DFT results

Within a collision-limit estimate on ωB97M(2)//PBE0-D3(BJ), the gas-phase reaction Rh(acac)(chd) → Rh(chd) + acac (acac: acetylacetonato, chd: 1,3-cyclohexadiene) (remark: not checked against measurements; a structure keeps a stray imaginary mode) is found to have a log10 of an upper bound on the high-pressure rate constant in s⁻¹ (200 °C) of -30.0, a log10 of an upper bound on the high-pressure rate constant in s⁻¹ (300 °C) of -21.0 and a log10 of an upper bound on the high-pressure rate constant in s⁻¹ (400 °C) of -14.6. The reaction Pd(CO)2* + 2 Cl* → Pd vacancy + PdCl2(CO)2(g) at a top Pd atom (originally bonded to 4 Cl) on alpha-PdCl₂(110) (1.55 nm² cell) was studied in rev-vdW-DF2//r2SCAN+rVV10 (remark: not checked against measurements; a state may be metastable), where its desorption energy of the etch product equals 2.30 eV. Within PBEsol ΔSCF on r2SCAN geometries, an As-on-Ga antisite in CuAu-type In₀.₅Ga₀.₅As (In and Ga in alternate (001) planes (the real alloy is mostly random), charge +2, atom: In with 4 As at 2.61 to 2.68 Å, 4.2 Å from the defect) (remark: such values missed their lab check, which had only other elements; one k-point can split like atoms by about 0.3 eV; less sure, as charge may have moved towards the hole) is found to have a core-level In 3d binding-energy shift (relative to the perfect crystal) of 0.44 eV. Within transition-state theory on HSE06-D3(BJ)//r2SCAN+rVV10, bis(2,4-dimethylpentadienyl)ruthenium adsorbed on methylated amorphous SiO₂ as a model for SiOCH, with 2.8 Si–CH₃ nm⁻² and 1.4 OH nm⁻² (1.45 nm² cell, gas at 10 Pa) (remark: not checked against measurements; one patch of a glass that a learned potential made; the slab may have a lower form) is found to have a log10 of the equilibrium fractional coverage by the intact molecule, ignoring reactions (250 °C) of -5.4. gaseous S(O)H2 (name: dihydridooxosulfur) was studied in r2SCAN-D4//ωB97X-D3(BJ) (remark: not checked against measurements), where its adiabatic ionization energy equals 9.88 eV, its adiabatic electron affinity (the anion is in loosely held pieces) equals 0.88 eV and its anion vertical detachment energy (the anion is in loosely held pieces) equals 3.15 eV. Within r2SCAN + Landauer transport, Al at the Σ3 (112)[1-10] symmetric tilt grain boundary in fcc Rh (substituting for Rh, 2.83 solute atoms per nm²) (remark: this method missed its lab check on pure metals' clean boundaries; may not be converged) is found to have a specific resistance added to the clean boundary's of 0.12 fΩ m², a specific resistance of 0.488 fΩ m², a mean electron reflection probability of 53.0 % and a Landauer conductance per area of 1.086 ×10¹⁵ S/m². Within RPBE, interstitial F at the Σ5 (210)[001] symmetric tilt grain boundary in fluorite NiSi2 (one solute atom per 1.30 nm²) (remark: not checked against measurements; the cut leaves faces that lie above the crystal's plain ones) is found to have a Rice-Wang change in the work of separation per solute atom (negative if embrittling) (solute at its most stable site on either fracture surface) of -1.96 eV. Within HSE06, N_O in low-density a-InGaZnO₄ (5.24 g/cm³) (at an O site originally bonded to Ga at 1.82 Å, In at 2.15 Å, In at 2.19 Å) (remark: a learned potential made the glass; not checked against measurements, and a related check on crystals missed; a single hole may be bound too weakly; one site in one model) is found to have an effective correlation energy U of 0.99 eV. Within ωB97M-V//ωB97X-D3(BJ), the gas-phase reaction SiCl3(CH2CH2CH3) + Si(OH)3(Si(OH)3) → Si(OH)3(SiCl2(CH2CH2CH3)) + SiCl(OH)3 (second reactant: a molecular model of an oxygen vacancy, which is an Si-Si bond; surface modeled: silica) (remark: another of the model's groups binds in the highest saddle, which may lie too low) is found to have a Eckart tunneling factor at the highest transition state (100 °C) of 1, a Eckart tunneling factor at the highest transition state (200 °C) of 1, a Eckart tunneling factor at the highest transition state (300 °C) of 1 and a Eckart tunneling factor at the highest transition state (400 °C) of 1. Within LC-ωPBE-D3(BJ)/SMD//B3LYP-D4, Si(SiH₃)(SnH₃)(OH)-H + HF (Si-H cleavage in water, SiGeSn cluster model) (3 further explicit waters, etchant at 1 mol/L, associative path) (remark: this method missed its lab check) is found to have a Gibbs energy of the reactant complex relative to the separated reactants (25 °C) of 16.8 kJ/mol, a Gibbs energy of the first transition state relative to the separated reactants (Si-F forms and 2 H transfers, 25 °C) of 61.0 kJ/mol, a Gibbs energy of the intermediate relative to the separated reactants (adduct, 25 °C) of 51.0 kJ/mol, a Gibbs energy of the second transition state relative to the separated reactants (Si-H breaks and H transfer, 25 °C) of 70.0 kJ/mol and a Gibbs energy of the product complex relative to the separated reactants (25 °C) of -65.2 kJ/mol. gaseous AlMe2(CF3) (name: dimethyl(trifluoromethyl)aluminium) was studied in B2GP-PLYP-D3(BJ)//ωB97X-D3(BJ) (remark: an electronic state is unsure), where its vertical ionization energy equals 10.62 eV. Within HSE06, a substitutional Si impurity at the Te site in paratellurite (TeO₂) is found to have a distance from the Si atom to its nearest neighbour, O (charge 0) of 1.61 Å, a displacement of the Si atom from the lattice site (charge 0) of 0.53 Å, a distance from the Si atom to its nearest neighbour, O (charge -2) of 1.54 Å and a displacement of the Si atom from the lattice site (charge -2) of 0.51 Å.